- C in Fd-3m, substitutional Al, charge +1, spin 1, about C3v symmetry, nucleus: C with 4 C at 1.53 to 1.55 Å, 2.35 Å from the atom with the most spin, mean of 9 alike: HSE06 (remark: probably depends on the cell's size) smallest-magnitude principal value of the ¹³C hyperfine tensor 3.27 MHz, principal ¹³C hyperfine coupling constant of intermediate magnitude 3.52 MHz, largest-magnitude principal value of the ¹³C hyperfine tensor 10.9 MHz, core-polarization correction to the ¹³C Fermi-contact hyperfine coupling -2.71 MHz
- bare Au(111), ordered monolayer of the thiol C2H6S (R-SH → RS* + ½ H2, R = ethyl), 5.49 molecules per nm², 2 per cell: optB88-vdW on rev-vdW-DF2 geometries (remark: not checked against measurements; noisy by about 0.05 eV; without the herringbone reconstruction) Φ_bare 5.49 eV